compound  symmetry  system  functional  remark  result
the reaction CH3C* → CH2C* + H* on Al-terminated γ-TiAl(110)  -  -  harmonic transition-state theory on r2SCAN+rVV10//rev-vdW-DF2  the same calculation in rev-vdW-DF2 missed its lab check on barriers; the slab's lower magnetic state isn't used  log10(kf/s⁻¹) at 200 °C 3.7; log10(kf/s⁻¹) at 300 °C 5.2; log10(kf/s⁻¹) at 400 °C 6.2; log10 of the reverse rate constant in s⁻¹ at 300 °C, per site at unit coverages 5.0
SiCl₂F₂ adsorbed on the Ni/Si termination of NiSi(111)  -  -  rev-vdW-DF2  -  intra-adsorbate F–Si bond length 1.58 Å; intra-adsorbate Si–Cl bond length 2.02 Å
bare Ru(0001) surface  -  reaction HfCp(NMe2)3 → Hf(C5H5)(NMe2)2* + NMe2* (HfCp(NMe2)3 = (cyclopentadienyl)tris(dimethylamido)hafnium) at a full inhibitor layer of pivalic acid (bound by tBuCOOH → C5H9O2* + ½ H2; 3.8 per nm²), less one molecule per cell,, 1.57 nm² surface unit cell  r2SCAN+rVV10  not checked against measurements; the inhibitors move aside, over an unknown barrier  apparent barrier (transition state vs. separated reactants) 1.05 eV; energy barrier with respect to the adsorbed state 1.80 eV; ΔETS, inhibited minus uninhibited surface, each at its best site 3.54 eV; reaction energy from the separated reactants to the adsorbed products 0.27 eV
sinoite (Si₂N₂O)  -  defect pair of an oxygen vacancy defect and carbon on the nitrogen site (VO–CN), charge 0, spin 1/2, about C1 symmetry, nucleus: N with 3 Si at 1.72 to 1.73 Å, 2.8 Å from the atom with the most spin  PBEsol on HSE06 geometries  -  a_iso(¹⁴N) 7.26 MHz; axial part b of the ¹⁴N hyperfine interaction (A∥ = a_iso + 2b) 2.30 MHz; e²Qq/h (¹⁴N) -1.90 MHz; net unpaired spin inside the atomic Voronoi polyhedron 0.045 electrons
the gas-phase dissociation InF3(CO)⁺ (rearranged) → InF2(CO)⁺ + F  -  -  ωB97M-V//ωB97X-D3(BJ)  not checked against measurements  dissociation energy D_0 1.14 eV
OH-terminated amorphous Al₂O₃ (7.2 OH nm⁻²)  -  Si atom (in C3H7Cl2Si; bonded to C and 2 Cl, and to O of the surface) of reacted Si(nPr)Cl3 (split into C3H7Cl2Si (on O) and Cl (with no bond to the surface)), adsorbate coverage of 0.90 per nm²  HSE06 ΔSCF on r2SCAN+rVV10 geometries  not checked against measurements; one small patch, and a learned potential made the glass; the surface is metastable, as it has a lower form; other products may be lower  core-level Si 2p3/2 binding-energy shift (relative to Si bonded to C and 3 Cl in gaseous Si(nPr)Cl3) -0.87 eV
gaseous nacnac  -  name: the neutral radical of the N,N'-dimethyl-2,4-pentanediiminato ligand  ωB97X-D3(BJ)  -  Hirshfeld spin population per CH₃ group (minimum value) -0.01; max. Hirshfeld spin population per CH₃ group 0.05; Hirshfeld spin population ρ_spin of each N 0.30; Hirshfeld spin population on each C atom that bears no H -0.05; Hirshfeld spin density on the CH group 0.46
Mn at the Σ5 (210)[001] symmetric tilt grain boundary of Rh (fcc)  -  solute concentration per unit boundary area: 1.24 nm⁻²  DFT-r2SCAN  this method missed its lab check; the functionals disagree on the sign  impurity segregation energy at its preferred segregation site, relative to its preferred site in bulk rhodium (negative if bound) -0.10 eV
amorphous multicomponent oxide with In, Ga and Zn cations in a mole ratio of 5:1:3  -  In atom (bonded to 5 O; to 6 O without the defect; 2.82 Å from the defect) at an O vacancy (charge +2; the missing O was bonded to 2 In and 2 Zn; nearest metals Zn at 2.3 Å, In at 2.6 Å, Zn at 2.8 Å, In at 2.8 Å and Ga at 3.1 Å)  LAK on r2SCAN geometries  such values missed their lab check, which had only other elements; a learned potential made the glass; includes a lasting rearrangement of the glass; the sign means little, as η is near 1  ¹¹⁵In nuclear quadrupole coupling constant (C_Q) 168 MHz
a free-standing (010) film of 6 cation layers cut from polar orthorhombic (Pca21) Hf0.5Zr0.5O2  -  polar axis c, Hf and Zr in alternate planes, with 4 H2O taken up on each face per 27 Å² cell  HSE06 on r2SCAN+rVV10 geometries  the same calculation in r2SCAN+rVV10 missed its lab check  surface energy γ (mean of both faces, relative to the crystal and free H2O at 0 K) -0.62 J m-2; integral adsorption energy per H₂O, starting from the uncovered film (negative for exothermic uptake) -1.017 eV
rock-salt MgO with 1 Be for Mg in 16 formula units  -  (111) film at -2% biaxial strain, space group Cm, pseudocubic axes a ≤ b ≤ c  DFT (LDA)  the same calculation in r2SCAN+rVV10 missed its lab check; r2SCAN+rVV10 missed a lab check of how strain shifts anatase's soft mode  soft phonon frequency for polarization along a 475 1/cm; soft-mode frequency along the b axis 475 1/cm; wavenumber of the soft transverse optical phonon polarised along c 390 1/cm; soft-mode fraction of the ionic dielectric constant along a 0.18; soft-mode dielectric strength normalised to the sum over all polar phonons (E ∥ b) 0.18; Δε_soft/ε_ion along c 0.15
fluorinated m-ZrO₂(-111), F areal density 18.0 × 10¹⁴ cm⁻²  -  reaction Zr* + 4 F* + Zn(C2H5)2(g) → Zr vacancy + ZrF3(C2H5)(g) + ZnF(C2H5)(g) at a top Zr atom (originally bonded to already come out onto the surface, 6.4 Å from its site, and has 6 F), after surface restructuring, in a cell of 1.33 nm²  r2SCAN+rVV10  this method missed its lab check on which materials etch; the surface has many rebuilt forms, and lower ones may exist; the surface is metastable, as it has a lower form  net reaction energy per atom removed 3.65 eV
amorphous multicomponent oxide with In, Ga and Zn cations in a mole ratio of 2:3:1  -  O atom (bonded to 1 In, 2 Ga and 1 Zn; 3.40 Å from the defect) at interstitial H (charge +1; as a hydroxyl; nearest metals Ga at 2.6 Å, In at 2.6 Å, Ga at 2.7 Å, In at 2.8 Å and In at 3.0 Å)  DFT-r2SCAN  such values missed their lab check; a learned potential made the glass  ¹⁷O C_Q 3.27 MHz; quadrupolar asymmetry parameter ηQ 0.65
MoP  P-6m2  free-standing 3.98 nm thick (0001) film, 25 atomic layers, both faces Mo-terminated, 300 K, current along [1-100]  PBEsol on rescaled r2SCAN geometries  not checked against measurements  ballistic electrical conductance per unit transverse length 31.1 G₀/nm; ballistic conductance per unit area 0.611 ×10¹⁵ S/m²; conductance per unit cross section relative to bulk in the ballistic limit 0.986; (σ/τ)/(σ/τ)_bulk at equal constant τ 0.740
interstitially incorporated Li in amorphous Sc₂O₃  -  total charge +1, EF halfway between the band edges, sample mean over cells with the metal at each cell's lowest-energy site  r2SCAN+rVV10 on r2SCAN geometries  not checked against measurements; a learned potential made the glass  formation energy with μ_Li = E(bulk Li) -2.04 eV; E_sol (ref. free Li atom) -3.66 eV
aqueous Si(OH)₃-OSi(OH)F₂ + HF + H₃O⁺ reaction (Si–O cleavage, SiO₂ cluster model)  -  associative reaction path, 1 M etchant as a preformed complex, 3 added explicit waters  PBE0-D3(BJ)/SMD//B3LYP-D4  this method missed its lab check  relative Gibbs energy of the pre-reactive complex (25 °C, separated reactants as zero) 17.8 kJ mol⁻¹; free energy of activation from the separated reactants to the first transition state at 25 °C (Si–F bond formation with 2 hydrogen transfers) 59.0 kJ mol⁻¹; ΔG(INT1, adduct) at 25 °C relative to separated reactants 14.6 kJ mol⁻¹; ΔG of the second intermediate vs. separated reactants (adduct, 25 °C) 28.5 kJ mol⁻¹; ΔG‡ for Si-O cleavage with H transfer via TS3 measured from the separated reactants at 25 °C 38.3 kJ mol⁻¹; Gibbs free energy of the product complex relative to the separated reactants at 25 °C 1.8 kJ mol⁻¹
O at the (221)[1-10] Σ9 STGB of bcc Mo  -  interstitial, 1.12 solute atoms/nm²  PBEsol + Landauer transport  the same calculation in r2SCAN missed its lab check on pure metals' clean boundaries; may not be converged  change in specific resistance relative to the clean grain boundary 0.002 fΩ m²; RA 0.849 fΩ m²; average probability of electron reflection 51.2 %; Landauer conductance per unit area 0.6038 ×10¹⁵ S/m²
surface-bound Mo(HCl)NCl₃ on (001)-oriented, Mo/N-terminated beta-phase Mo₂N  -  -  rev-vdW-DF2  this method missed its lab check; some starts fell apart, so it may be short-lived  ΔEf [Mo(s), HCl(g), NH₃(g), H₂(g) reference] -5.12 eV
Si–C bond cleavage in the SiC or SiCO cluster model Si(OH)₃-CH₂SiH₃ by HF₂⁻ in aqueous solution  -  3 extra explicit H2O, [etchant] = 1 M, associative pathway  ωB97M-V/SMD//B3LYP-D4  this method missed its lab check; the change with temperature is unreliable  Δ‡G at 80 °C (greatest increase from the reactants or any preceding local minimum) 153.9 kJ mol⁻¹; common logarithm of the transition-state theory (TST) rate per bond per second in 1 molar etchant at 80 °C -9.9
the reaction TaCp(CO)4* → TaCp(CO)3* + CO* on Al-terminated Al3Ta(110)  -  -  harmonic transition-state theory on RPBE//rev-vdW-DF2  -  log10 of the reverse rate constant in s⁻¹ at 300 °C, per site at unit coverages -0.4; log10 of the reactive sticking probability at 300 °C -19.1
a-SiO₂ (4.1 OH/nm²)  -  band of the bend of CH bonded to two C and Hf (mixed with the C-C stretch of CH bonded to two C and Hf; the 2nd highest in wavenumber of 5 such; 2 modes per cell) at the reacting site before the step O-H* + O-Hf(C5H5)(NMe2)2* → (O)2Hf(C5H5)(NMe2)* + HNMe2 (earlier: HfCp(NMe2)3 binds at O-H and loses NMe2 as HNMe2), 1.5 nm² supercell  DFT-PBEsol  not checked against measurements; one small patch, and a learned potential made the glass; rough, from few k-points  infrared intensity per cell, sum of the two in-plane polarizations 1.8 km/mol
bare W(110) surface  -  reaction [C2H6N]* + AlMe3 → Me* + [C2H6N]AlMe2 (AlMe3 = trimethylaluminium) at a full inhibitor layer of bis(dimethylamino)dimethylsilane (bound by SiMe2(NMe2)2 → SiC4H12N* + C2H6N*; 1.3 per nm²), 1.48 nm² surface unit cell  r2SCAN+rVV10  not checked against measurements  ΔEr for non-interacting reactants going to non-interacting products 0.04 eV
Si–Si scission by aqueous HF/H₃O⁺ in Si(SiH₃)₂(OH)-SiH₃ (Si cluster model)  -  associative reaction path, 1 M etchant as a preformed complex, 3 added explicit waters  ωB97M-V/SMD//B3LYP-D4  this method missed its lab check; the change with temperature is unreliable  Δ‡G at 80 °C (greatest increase from the reactants or any preceding local minimum) 129.5 kJ mol⁻¹; log10 k (Eyring, per bond, k in s⁻¹, 80 °C, 1 M preassociated etchant) -6.3
β-Si₃N₄  -  sulfur on the nitrogen site (SN), ground-state configuration in each charge state  DFT-r2SCAN  a doubtful state; not checked against measurements  lowest eigenvalue of the elastic dipole tensor in charge state -1, with the Fermi level at the VBM (positive for lattice expansion) 6.9 eV; intermediate principal value of the elastic dipole tensor (positive = expansive) for charge state -1, Fermi level at the VBM 15.4 eV; P1 in the -1 charge state for EF = Ev (elastic dipole principal values ordered P1 ≥ P2 ≥ P3, positive for dilatation of the crystal) 25.9 eV
the gas-phase silylation Ru(dmpd)2 + SiH4 → Ru(SiH3)(dmpd) + Hdmpd  -  Hdmpd: 2,4-dimethyl-1,3-pentadiene, dmpd: 2,4-dimethylpentadienyl  ωB97X-D3(BJ)  -  S(products) − S(reactants) at 298 K and 1 bar 106.1 J/(mol K); zero-point energy correction to the reaction enthalpy -0.7 kJ mol⁻¹
amorphous multicomponent oxide with In, Ga and Zn cations in a mole ratio of 1:1:4  -  O atom (bonded to 1 In and 3 Zn; 3.02 Å from the defect) at interstitial H (charge -1; as H on metal; nearest metals Zn at 1.6 Å, Zn at 1.9 Å, Zn at 2.6 Å, Zn at 2.8 Å and Zn at 2.9 Å)  DFT-r2SCAN  not checked against measurements; a learned potential made the glass; usually not the lowest form at this charge; includes a lasting rearrangement of the glass; without the cell's charged background, about 0.2 eV higher per unit of positive charge; with the core hole its sign may differ  initial-state O 1s core-level binding energy shift relative to the O average in the defect-free film 0.42 eV; O 1s binding energy shift in the initial-state approximation, relative to the same atom without the defect -0.03 eV
the gas-phase ion-pair formation e⁻ + MoO2Cl(NMe2) → MoO2Cl⁻ + NMe2⁺ + e⁻  -  -  B2GP-PLYP-D3(BJ)//ωB97X-D3(BJ)  not checked against measurements; a ground state's spin is unsure; the ion is taken intact, though it has a lower isomer  thermodynamic energy threshold E_thr at 0 K 10.42 eV
F loss from C₂F₅Br⁺ to give CF₃CFBr⁺ in the gas phase  -  parent molecule: bromopentafluoroethane  ωB97M-V//ωB97X-D3(BJ)  not checked against measurements  dissociation energy D_0 2.49 eV
gas-phase dissociative electron attachment e⁻ + SnMe3(acac) → SnMe2(acac)⁻ (rearranged) + CH3  -  acac: acetylacetonato  B2GP-PLYP-D3(BJ)//ωB97X-D3(BJ)  not checked against measurements  thermodynamic energy threshold E_thr at 0 K 0.54 eV
Si0.5Ge0.5(100)-(2×1), with one Cl on each dimer atom, after adsorbing 19.6 O per nm²  -  removal of one surface atom as SiO(g), 1.23 nm² cell  rev-vdW-DF2//r2SCAN+rVV10  not checked against measurements; a rebuilt layer, which a real surface needn't reach; an upper bound; one random arrangement of the alloy  lowest removal energy found among the sites, with any ligands supplied by the surface 5.78 eV
InGaZnO₄ in a low-density amorphous state at 5.24 g/cm³  -  Zn atom (bonded to 4 O; 2.06 Å from the defect) at an O vacancy (charge 0; the missing O was bonded to 1 Ga and 2 Zn; nearest metals Ga at 1.6 Å, Zn at 1.7 Å, Zn at 2.1 Å, Zn at 2.9 Å and Ga at 3.0 Å)  LAK on r2SCAN geometries  such values missed their lab check; a learned potential made the glass; includes a lasting rearrangement of the glass  electric quadrupole interaction constant C_Q(⁶⁷Zn) -21.0 MHz
reaction TaN* → Ta* + N* on N-terminated ε-TaN(10-11)  -  -  optB88-vdW//rev-vdW-DF2  the same calculation in rev-vdW-DF2 missed its lab check; the barrier may be far too high, as the path may not begin at the reactant's lowest pose  ETS − EIS, with the adsorbed reactant as initial state 1.69 eV